Calculated properties

hexagonal TlZr3C2 in P6_3/mmc, no. 194 | r2SCAN | cell volume per atom 16.7 Å³/atom
rhombohedral WZn3O6 in R3, no. 146, (10-10) facet | r²SCAN+rVV10 (remark: a learned potential puts a cut that couldn't be used 0.46 J/m² lower) | semilocal EA 3.27 eV | ionisation potential from a semi-local functional 6.19 eV
monoclinic AlIn2RbCs2Se6 in C2, no. 5 | r²SCAN+rVV10 | cell volume per atom 33.2 Å³/atom
cubic Mn23B6 in Fm-3m, no. 225 | r2SCAN | crystallographic density Dx 6.76 g cm⁻³ | formation energy with respect to competing phases 41 meV per atom | atomization energy per atom 3.99 eV per atom | electronic density of states at the Fermi level N(EF) 0.57 per eV per atom
triclinic Zn3AsTe2 in P1, no. 1 | r²SCAN+rVV10 | magnetic moment 0.00 μ_B/atom
TeSeO4 in P21, (101) surface | r²SCAN+rVV10 | surface energy 0.49 J m⁻²
trigonal PrCs2Te2Br in P-3m1, no. 164, (01-12) facet, against: GaAs | band alignment (HSE06, as a correction to r²SCAN+rVV10) (remark: 4f levels left out) | HSE06 conduction band offset relative to GaAs for the most stable surface 1.42 eV | HSE06 hole injection barrier from GaAs at the lowest-energy surface -0.68 eV | minimum band offset relative to GaAs (HSE06) -0.68 eV
monoclinic Pr2CaLi2B3ON3Te4 in C2, no. 5 | r²SCAN+rVV10 | crystallographic density Dx 4.66 g cm⁻³ | formation energy with respect to competing phases 118 meV per atom | electronic density of states at the Fermi level N(EF) 0.05 per eV per atom
Sc3SbO7 in C2221 | r2SCAN | magnetic moment 0.00 μ_B/atom
tetragonal PtIr in P4/nmm, no. 129, (1 0 4) facet, slab: large | r2SCAN | H2O adsorption energy (r2SCAN) -0.57 eV | NH3 adsorption energy (r2SCAN) -1.34 eV | E_ads(H2O) − E_ads(NH3) (r2SCAN) 0.78 eV
La31InO32Se8S16 in Cmm2 | r2SCAN | magnetic moment 0.00 μ_B/atom
MgNiN in P42/mmc | r2SCAN | bulk modulus K 132 GPa
cubic PaThO4 in Fd-3m, no. 227 | r2SCAN | cell volume per atom 14.2 Å³/atom
rhombohedral calcium titanate (CaTiO3) in R-3, no. 148 | r²SCAN+U | crystallographic density Dx 3.72 g cm⁻³; vs measured: CaTiO3 (Pnma): density 4.1 g/cm³ (293 K)
hexagonal tin telluride (SnTe) in P6_3/mmc, no. 194, (0001) facet | r²SCAN+rVV10 | electron work function 3.75 eV; vs measured: SnTe (Fm-3m): work function 5.1 eV (8e+20 carriers per cm³, p-type, from Al-Al2O3-SnTe junction, tunnelling)
tetragonal LiAsN2 in I-42d, no. 122 | r²SCAN+rVV10 | shear elastic modulus 71 GPa | E 177 GPa